Compound	System	Functional	Remark	Result
single H atom bound to the Co/Si-terminated CoSi(100) slab already carrying 16.2 extra Si adatoms per nm²	A = 1.17 nm²	rev-vdW-DF2	the surface itself rearranges; the layer rearranges into a lower form than its reference; the layer is metastable	shortest bond from adsorbate H to surface Si 1.50 Å
MoH2Cp2 adsorbed on Si-terminated hexagonal MoSi2(10-11)	-	rev-vdW-DF2	-	shortest bond from adsorbate H to surface Si 1.74 Å; longest Mo-C bond length within the adsorbate 2.35 Å; longest C-C bond length within the adsorbate 1.44 Å; longest Mo-H bond length within the adsorbate 1.83 Å